Calculated properties

TiCl4 adsorbed on the Al-terminated Al3Ti(110) surface pre-covered by 17.1 H nm⁻², 1.4 nm² cell
functional: rev-vdW-DF2
remark: an adsorbed state may be short-lived; the search may have missed a lower arrangement of the layer
shortest bond from adsorbate Ti to surface Al: 3.07 Å
shortest bond from adsorbate Cl to surface Al: 2.35 Å
longest Ti-Cl bond length within the adsorbate: 2.49 Å